Calculated properties

Task: estimate the r2SCAN result for Pd₉P [P-62m].
Answer: net moment 0.00 μB/atom

Q: What does r2SCAN give for CaLaIr₂P [C2]?
A: The net moment is 0.00 μB/atom.

Task: estimate the r2SCAN result for ZrMoP [P-62m].
Answer: net moment 0.00 μB/atom

Q: What does r2SCAN give for BaNi₄Ge [Cmmm]?
A: The net moment is 0.00 μB/atom.

Q: What does r2SCAN give for ZrCuSi [Pnma]?
A: The net moment is 0.00 μB/atom.

Task: estimate the r2SCAN result for NdScTe₃ [R3c] (remark: 4f moments left out).
Answer: net moment 0.00 μB/atom

Task: estimate the PBE result for NaLiCaI₄ [P2/m].
Answer: net moment 0.00 μB/atom

Task: estimate the PBE result for ThPb₃ [Pm-3m].
Answer: net moment 0.00 μB/atom

Task: estimate the vdW-DF3-opt2 result for KRh₂P₂ [I4/mmm].
Answer: net moment 0.00 μB/atom

Q: What does PBE give for Ca₃Pb [Pm-3m]?
A: The net moment is 0.00 μB/atom.

Q: What does PBEsol give for Mg₃Hf₃Pd₂ [P4/mmm]?
A: The net moment is 0.00 μB/atom.

Task: estimate the r2SCAN result for CsCl-type LaAg [Pm-3m].
Answer: net moment 0.00 μB/atom

Q: What does r2SCAN give for beta-MoGe2 [I4/mmm]?
A: The net moment is 0.00 μB/atom.

Task: estimate the HSE06+D3 result for TlBi₄O₄Cl₇ [Cc].
Answer: net moment 0.00 μB/atom

Q: What does r2SCAN give for Pr₂YPt₂ [R-3] (remark: 4f moments left out)?
A: The net moment is 0.00 μB/atom.

Q: What does r2SCAN give for In₆TeO₁₂ [R-3]?
A: The net moment is 0.00 μB/atom.

Task: estimate the r2SCAN result for Ba₂CuHgO₅ [P4/mmm].
Answer: net moment 0.00 μB/atom

Task: estimate the r2SCAN result for Ba₃Pt₂ [R-3].
Answer: net moment 0.00 μB/atom

Task: estimate the r2SCAN+rVV10 result for Nb₃Rh₂Pb₂ [I4/mmm].
Answer: net moment 0.00 μB/atom

Q: What does r2SCAN give for cesium hexafluoroplatinate(IV) [Fm-3m]?
A: The net moment is 0.00 μB/atom.

Q: What does PBE give for Th₂Ni₃ [Cmcm]?
A: The net moment is 0.00 μB/atom.

Q: What does r2SCAN give for lithium bismuthate [C2/m]?
A: The net moment is 0.00 μB/atom.

Task: estimate the HSE06 result for Y₂PoO₂ [I4/mmm].
Answer: net moment 0.00 μB/atom

Q: What does r2SCAN give for Gd₃Sc₃OsPd₂ [P-62m]?
A: The net moment is 2.63 μB/atom.

Task: estimate the r2SCAN result for W₇Mo₂Ge [P4/nmm].
Answer: net moment 0.00 μB/atom

Task: estimate the r2SCAN result for Y₂MgGe₂ [P4/mbm].
Answer: net moment 0.00 μB/atom

Task: estimate the r2SCAN result for hemimorphite (Zn₄Si₂O₇(OH)₂·H₂O).
Answer: net moment 0.00 μB/atom

Q: What does r2SCAN give for Y₂NiPt [Fm-3m]?
A: The net moment is 0.00 μB/atom.

Task: estimate the r2SCAN result for KIrB [P6₃/mmc].
Answer: net moment 0.00 μB/atom

Q: What does HSE06+D3 give for Pb₂HgO₂Cl₂ [C2/m]?
A: The net moment is 0.00 μB/atom.

Task: estimate the r2SCAN result for ThNiPN [P4/nmm].
Answer: net moment 0.00 μB/atom

Task: estimate the r2SCAN+rVV10 result for RbPrSe₂ [R-3m] (remark: 4f moments left out).
Answer: net moment 0.00 μB/atom